First-principles data

When MnO2 (Pbcn) is calculated with DFT (r2SCAN), the O p character of the valence band edge is 72 %.

We ran r²SCAN+rVV10 on Ra$_{3}$Cd$_{2}$O$_{3}$S$_{2}$ (R3m, No. 160) and found that its O p character of the valence band edge is 81 %.

When Pb$_{2}$OI$_{2}$ (Ibam, No. 72) is calculated with r²SCAN+rVV10, the O p character of the valence band edge is 13 %.

When KBa$_{2}$CuO$_{3}$ (P4/mmm, No. 123) is calculated with DFT-PBE, the O p character of the valence band edge is 50 % and the Cu d character of the valence band edge is 46 %.

We ran DFT (r2SCAN) on La$_{2}$SnO$_{2}$S$_{3}$ (Pnma, No. 62) and found that its O p character of the valence band edge is 21 %.

We ran r²SCAN+rVV10 on UOI$_{4}$ (I4/m, No. 87) and found that its O p character of the valence band edge is 2 %.

We ran r²SCAN+rVV10 on Pb$_{5}$O$_{4}$S (P4/nmm, No. 129) and found that its O p character of the valence band edge is 49 %.

When TlAgV$_{2}$O$_{6}$ (C2/c, No. 15) is calculated with DFT (r2SCAN), the O p character of the valence band edge is 26 % and the Ag d character of the valence band edge is 62 %.

We ran DFT (r2SCAN) on LiNiO$_{2}$ (P2$_{1}$/c, No. 14) and found that its O p character of the valence band edge is 58 %.

We ran DFT (r2SCAN) on YBi2O4Cl (P4/mmm) and found that its O p character of the valence band edge is 64 %.

We ran r²SCAN+rVV10 on Bi2O2Se (I4/mmm) and found that its O p character of the valence band edge is 13 %.

When BaZnOS (Cmcm, No. 63) is calculated with DFT (r2SCAN), the O p character of the valence band edge is 26 %.

We ran DFT (r2SCAN) on PbReO4Cl (Pmn21) and found that its O p character of the valence band edge is 22 %.

We ran r²SCAN+rVV10 on Ba3Cd2O3Se2 (R3m) and found that its O p character of the valence band edge is 70 %.

When Ba$_{4}$In$_{2}$O$_{5}$Cl$_{4}$ (P4/mmm, No. 123) is calculated with DFT (r2SCAN), the O p character of the valence band edge is 92 %.

When cubic NiO is calculated with DFT (r2SCAN), the O p character of the valence band edge is 24 %.

When LaGaOS$_{2}$ (Pbcm, No. 57) is calculated with DFT (r2SCAN), the O p character of the valence band edge is 2 %.

We ran DFT (r2SCAN) on TlOCl (Pmmn, No. 59) and found that its O p character of the valence band edge is 82 %.

We ran r²SCAN+rVV10 on Ba$_{3}$Cd$_{2}$O$_{3}$S$_{2}$ (R3m, No. 160) and found that its O p character of the valence band edge is 78 %.